Computed values

| compound | space group | theory | R(450 nm) [%] | R(550 nm) [%] | R(633 nm) [%] | R(650 nm) [%] |
|---|---|---|---|---|---|---|
| Ga$_{3}$Au$_{3}$Sr | Pmmn, no. 59 | r2SCAN | 56 | 59 | 68 | 69 |